Crystal & System & Method & Remark & Minimum He ion energy to give the threshold recoil [eV] & Minimum Ne ion energy to give the threshold recoil [eV] & Minimum Ar ion energy to give the threshold recoil [eV] & Minimum Kr ion energy to give the threshold recoil [eV] & Minimum Xe ion energy to give the threshold recoil [eV] & Minimum electron energy to give the threshold recoil [keV] \\
\hline
initially bare Cu(111), then modified (added N: 13.7 per nm²) & recoil ejection of N from the surface, kick along the outward normal to the N atom, which has 4 N-Cu bonds to the surface and is outermost, 0.66 nm² cell at 0 K & r²SCAN molecular dynamics & this method missed its lab check on differences between elements' cohesive energies; may be off, as the trajectory didn't conserve energy well; from the kinematics of one elastic head-on hit from behind, so not a sputtering threshold & 8.83 & 6.31 & 7.94 & 12.4 & 17.5 & 37.6 \\
bare tetragonal SrTiO3(001), TiO2-ended & recoil ejection of Sr from the surface, Sr atom 1.85 Å below the topmost atom, with 12 Sr-O bonds to the surface, recoil along the outward surface normal, 1.21 nm² cell, 0 K & r²SCAN molecular dynamics & not checked against measurements; it probably has to squeeze past another atom; from the kinematics of one elastic head-on hit from behind, so not a sputtering threshold & 127 & 34.9 & 24.7 & 21.2 & 22.1 & 551 \\
(110)-oriented aluminum with 8.9 × 10¹⁴ oxygen atoms/cm² added to its bare surface & recoil ejection of Al from the surface, outward normal kick, Al site with 2 Al-Al and 4 Al-O bonds to the surface, 0.49 Å down from the uppermost atom, 0.90 nm² surface cell at 0 K & r²SCAN molecular dynamics & this method missed its lab check on differences between elements' cohesive energies; from the kinematics of one elastic head-on hit from behind, so not a sputtering threshold & 33.0 & 15.2 & 15.4 & 20.1 & 26.2 & 158 \\
clean Cu$_{2}$O(111) surface & recoil ejection of O from the surface, O atom 1.14 Å below the topmost atom, with 4 O-Cu bonds to the surface, recoil along the outward surface normal, 1.24 nm² cell, 0 K & r²SCAN molecular dynamics & not checked against measurements; from the kinematics of one elastic head-on hit from behind, so not a sputtering threshold & 11.3 & 7.36 & 8.89 & 13.5 & 18.7 & 50.5 \\
initially bare diamond(100), with symmetric dimers (2×1), then modified (added F: 7.9 per nm²) & recoil ejection of F from the surface, outermost F atom with 1 F-C bond to the surface, recoil along the outward surface normal, 1.01 nm² cell, 0 K & r²SCAN molecular dynamics & this method missed its lab check on differences between elements' cohesive energies; from the kinematics of one elastic head-on hit from behind, so not a sputtering threshold & 9.73 & 5.60 & 6.40 & 9.29 & 12.7 & 46.3 \\
(101) surface of α-cristobalite (SiO$_{2}$) with 4.9 F nm⁻² & recoil ejection of Si from the surface, Si atom 2.44 Å below the topmost atom, with 4 Si-O bonds to the surface, recoil along the outward surface normal, 1.63 nm² cell, 0 K & r²SCAN molecular dynamics & not checked against measurements; it probably has to squeeze past another atom; from the kinematics of one elastic head-on hit from behind, so not a sputtering threshold & 70.8 & 31.8 & 31.9 & 41.1 & 53.2 & 305 \\
β-Si$_{3}$N$_{4}$(10$\bar{1}$0) covered with NH$_{2}$ (4.5 nm⁻²) and NH (4.5 nm⁻²) & recoil ejection of N from the surface, N atom 2.70 Å below the topmost atom, with 3 N-Si bonds to the surface, recoil along the outward surface normal, 1.32 nm² cell, 0 K & r²SCAN molecular dynamics & not checked against measurements; it passes close to another atom; from the kinematics of one elastic head-on hit from behind, so not a sputtering threshold & 24.8 & 17.8 & 22.3 & 35.0 & 49.3 & 99.9 \\
(110)-oriented molybdenum with 10.7 × 10¹⁴ hydrogen atoms/cm² added to its bare surface & recoil ejection of H from the surface, T = 0 K, cell area A = 0.84 nm², outward recoil ⊥ surface, outermost H bound to 3 substrate Mo atoms & r²SCAN molecular dynamics & this method missed its lab check on differences between elements' cohesive energies; from the kinematics of one elastic head-on hit from behind, so not a sputtering threshold & 5.01 & 17.8 & 33.5 & 68.5 & 106 & 1.48 \\
F/Ge(100) at a coverage of 1.6 nm⁻² (substrate initially bare with p(2×2) buckled dimers) & recoil ejection of F from the surface, outermost F atom with 1 F-Ge bond to the surface, recoil along the outward surface normal, 1.28 nm² cell, 0 K & r²SCAN molecular dynamics & this method missed its lab check on differences between elements' cohesive energies; from the kinematics of one elastic head-on hit from behind, so not a sputtering threshold & 8.80 & 5.06 & 5.79 & 8.39 & 11.5 & 42.1 \\
MgO(100) slab, bare before O was replaced by 2 F at 2.8 per nm² & recoil ejection of Mg from the surface, T = 0 K, cell area A = 1.41 nm², outward recoil ⊥ surface, outermost Mg bound to 4 substrate F atoms & r²SCAN molecular dynamics & not checked against measurements; from the kinematics of one elastic head-on hit from behind, so not a sputtering threshold & 32.6 & 15.9 & 16.8 & 22.7 & 30.0 & 152 \\